Computed values

At the r2SCAN+rVV10//rev-vdW-DF2 level, the elementary step CCO* → C2* + O* on O-covered Mo(110) with 10.7 preadsorbed O atoms per nm² (1.12 nm² cell) (remark: the same calculation in rev-vdW-DF2 missed its lab check on clean surfaces' barriers; the layer has a lower arrangement that the search missed; the barrier may be too high, as the path starts above the reactants' lowest state; the layer rearranges into a higher form than its reference, and a lower one may exist) shows a forward activation barrier from the adsorbed reactant of 2.17 eV and a coverage-induced shift of the transition-state energy from its clean-surface value, both relative to the gas phase of 1.98 eV.

At the PBEsol level, a 5-atom Mo cluster on the β-Si3N4(10-10) surface terminated by 4.5 NH2 and 4.5 NH per nm² (lowest form found, unreacted with the surface) (remark: the same calculation in r2SCAN+rVV10 missed its lab check; rests on an intact structure that is metastable against reacting with the surface) shows a splitting energy into 3-atom + 2-atom adsorbed clusters of 4.38 eV.

According to ωB97M(2)//PBE0-D3(BJ), the gas-phase reaction CdH2 → CdH + H has a bond dissociation enthalpy at 298 K of 300.8 kJ mol⁻¹.

According to rev-vdW-DF2 on r2SCAN+rVV10 geometries, one triplet O2 molecule in carbon-doped oxide (SiCOH) with two CH3 for every three Si (amorphous Si27C18O45H54 model) (at one cell's lowest site, centred 2.36 Å from the nearest atom of the undisturbed glass, closest contact O to H 2.52 Å) (remark: not checked against measurements; the glass is a bond-switching model; the search can miss sites where the gas takes an electron or reacts) has a binding energy of the dissolved species in the host (free gas as zero, negative if bound) of -0.13 eV.